Calculated properties

[r2SCAN meta-GGA] cubic Ca2ZnPb (Fm-3m): nearest neighbours (Ca–Pb) = 3.28 Å, nearest neighbours (Ca–Zn) = 3.28 Å
[r2SCAN meta-GGA] Sr4RhCu3 (Pmm2): interband ε2 (0.5 eV) = 48, interband ε2 (0.75 eV) = 31, interband ε2 (1 eV) = 20, interband ε2 (1.25 eV) = 16, interband ε2 (1.5 eV) = 15, interband ε2 (2 eV) = 11
[r2SCAN+U] monoclinic RbGdFeO3 (P2_1/m): quadrupole coupling size (Gd) = 621 MHz, highest NQR line (Gd) = 358 MHz, field gradient Vzz (Fe) = 23.1 ×10²¹ V/m², field gradient's asymmetry (Fe) = 0.28
[r2SCAN+rVV10] KNaHfTe3 (C2/m): mean Bader charge (K) = 0.78 e, mean Bader charge (Na) = 0.85 e, mean Bader charge (Hf) = 1.91 e, mean Bader charge (Te) = -1.18 e
[r2SCAN shifted to the HSE06 gap] tetragonal KNaSmNbO5 (P4/nmm) (remark: 4f levels left out): onset of direct absorption at 1 per μm = 5.71 eV, calculated onset above band gap = 0.75 eV, onset of direct absorption at 10 per μm = 5.85 eV, direct absorption at 589 nm = 0.00 per μm, efficiency of an ideal solar cell 0.5 μm thick by direct absorption = 0.0 %
[r2SCAN meta-GGA] tetragonal Cu15AuAl4 (P4/mmm): states at Fermi level with spin-orbit coupling = 0.32 per eV per atom
[r2SCAN meta-GGA] orthorhombic Mg3Sn5 (Cmmm), Sn-119 Moessbauer spectrometry: mean isomer shift against CaSnO3 or SnO2 = 2.56 mm/s
[HSE06 hybrid DFT] beta-bismuth(III) oxide: calculated least direct gap = 2.68 eV, calculated band gap with spin-orbit coupling = 2.49 eV, calculated least direct gap with spin-orbit coupling = 2.49 eV; vs lab value: band gap = 2.58 eV (β, tetragonal), band gap = 2.58 eV (β, indirect)
[r2SCAN meta-GGA] cubic Zr6Fe7Al16 (Fm-3m): log moment slope with log volume = 1.67, hydrostatic bulk modulus = 121 GPa
[r2SCAN meta-GGA] tetragonal Sc5Co4Ag (P4/mmm): field gradient Vzz (Ag) = -6.61 ×10²¹ V/m², field gradient's asymmetry (Ag) = 0.00
[r2SCAN meta-GGA] orthorhombic Y2Rh2Al (Immm) (remark: metallic, and in good metals electrons carry most of the heat): bulk over shear modulus = 3.23, longitudinal sound speed = 4.82 km/s, transverse sound speed = 2.26 km/s, mean sound speed = 2.54 km/s, Debye temperature = 278 K, minimum lattice thermal conductivity = 0.70 W/(m K)
[r2SCAN+rVV10] monoclinic Ba6Pd2TlBr3 (C2/m): volume = 38.1 Å³ per atom
[r2SCAN meta-GGA] rhombohedral La4Y3ScS8 (R-3m): width of hyperbolic range = 0.00 eV, mean interband ε2 from 800 to 2500 nm = 8.1
[r2SCAN meta-GGA] monoclinic Rb2NiIO6 (C2/m): electron mass (along b) = 4.0 m_e, electron mass (along c) = 9.4 m_e
[r2SCAN shifted to the HSE06 gap] SmCuS2 (P21/c): refractive index at long wavelengths = 2.80, electronic permittivity = 7.83, refractive index at 589 nm = 3.15, birefringence at long wavelengths = 0.103, birefringence at 589 nm = 0.221, onset of direct absorption at 1 per μm = 2.16 eV
[r2SCAN meta-GGA] tetragonal HfAl8 (I4/mmm): absorption of a small sphere in water (400 to 700 nm) = 6.7 μm²/μm³, absorption of a small sphere in water (700 to 1350 nm) = 1.8 μm²/μm³
[r2SCAN meta-GGA] tetragonal La2PtO4 (I4/mmm): electrons per atom (filled shells, O 2p) = 4.8, band centre from the Fermi level (filled shells, O 2p) = -3.04 eV
[r2SCAN+rVV10] orthorhombic Au2O(SeO3)2 (Pba2): bulk modulus = 43 GPa
[r2SCAN meta-GGA] hexagonal ScRuGa (P-62m): mean interband ε2 from 800 to 2500 nm = 24
[r2SCAN+rVV10] Cs2TeBr2F4 (I4/mmm): formation energy = -2.16 eV per atom
[r2SCAN meta-GGA] La8RhSb2 (C2/m): volume = 34.2 Å³ per atom
[r2SCAN meta-GGA] Y5Pd2Sb (I4/mcm): interband ε2 (0.5 eV) = 73, interband ε2 (0.75 eV) = 50, interband ε2 (1 eV) = 35, interband ε2 (1.25 eV) = 29, interband ε2 (1.5 eV) = 21, interband ε2 (2 eV) = 12
[r2SCAN+rVV10] orthorhombic SrAcAgS3 (Cmcm): band centre from the valence band top (filled shells, S 3p) = -1.82 eV
[r2SCAN + SOC] monoclinic C12H8Br2GeN2 (C2/c): valence spin splitting = 0.00 meV, valence spin splitting coefficient α = 0.00 eV Å, conduction spin splitting = 0.00 meV, conduction spin splitting coefficient α = 0.00 eV Å